Calculated properties

AgCuAs2S2 (Pmn21), (100) surface, 3.9 Å film; r2SCAN (remark: doubtful: it includes the strain energy of another functional's geometry); surface energy γ 0.35 J/m^2
ordered In0.5Al1.5O3 (R3), point defect Vac(Al)[0] (site 1 of 3), relative to the pure elements, supercell of 40 atoms; PBE+D3 (remark: doubtful: it includes the strain energy of another functional's geometry); energy of formation 11.69 eV
Al6As2PSb3 (Cm); SevenNet-l3i5 (machine-learned potential); volume per atom 26.5 Å^3/atom
Pb4Sn2Se4TeS (Amm2); LAK (remark: doubtful: the gap is so narrow that the bands may be inverted); average electron effective mass 0.22 m_0